Simulation summary

monoclinic HfO2 (P21/c), In on Hf's site next to N on O's site, in its lowest form at each charge by r2SCAN meta-GGA (remark: not checked against measurements) → lowest principal value of the elastic dipole tensor for q = +4, EF = E_VBM (positive = expansive) 9.0 eV, elastic dipole P_mid (intermediate eigenvalue, positive for outward expansion of the crystal), charge +4, EF = VBM 21.1 eV, largest principal value of the elastic dipole tensor in charge state +4 with the Fermi level at the VBM (positive for lattice expansion) 21.7 eV
amorphous SiO₂ surface with 4.1 OH groups per nm², band of the O-H stretch of hydrogen-bonded OH bonded to Si (the higher in wavenumber of 2 such; one mode per cell) at the reacting site before the step O-H* + SiMe3(OEt) → O-SiMe2(OEt)* + CH4, lateral cell size 1.5 nm² by rev-vdW-DF2 (remark: not checked against measurements; one small patch, and a learned potential made the glass) → out-of-plane IR intensity per cell 11 km/mol